crystal	space group	case	theory	remark	result
O2 Sn1 Zn1	P-6m2	-	rev-vdW-DF2	-	density of states within about 0.2 eV of the Fermi energy 0.155 states/eV per atom
Pd	Fm-3m	-	revPBE	doubtful: it includes the strain energy of another functional's geometry	E − E_hcp -34.84 meV/atom
As1 In4 P3	P-4m2	-	DFT-PBEsol	-	formation energy -0.21 eV per atom
wurtzite CdSe	P63mc	-	PET-MAD-S 1.6 (machine-learned potential)	-	min. optical phonon freq. at Γ (imag. as negative) 40.15 cm⁻¹
Ge1 Si3	P-4m2	-	LAK	-	volume per atom 21.2 Å^3/atom
PbHg3Se2Te2	R3m	-	DFT (r2SCAN)	-	density of states within about 0.2 eV of the Fermi energy 0.342 states/eV per atom
Zn2SSe	P-4m2	+0.5% biaxial strain in the (001) plane	CHGNet 0.3.0+D3(BJ) (machine-learned potential)	-	volume per atom 21.0 Å^3/atom
Au1 Cu1 Pd1 Sn1	Pmm2	-	DFT-PBEsol	-	formation energy -0.24 eV per atom